DFT results

Formula  Case  Method  Remark  Average length of the stretching bonds [Å]
Si(001)-(2×1) surface terminated with hydrogen except at the reaction site  band of the symmetric Si-H stretch of SiH3 bonded to Si (one mode per cell) at the reacting site after the step Si2H6(g) → Si2H5* + H* (at the two atoms of one dimer (bare Si and bare Si)), lateral cell size 2.4 nm²  PBEsol  the product may have lower forms  1.501
α-cristobalite SiO<sub>2</sub>(101) slab bearing 4.9 single silanols (≡Si-OH) per square nanometer of surface  band of the O-H stretch of OH bonded to Si (2 modes per cell) at the reacting site before the step O-H* + RuCp2 → O-Ru(C5H5)* + CpH, lateral cell size 1.6 nm²  PBEsol  -  0.979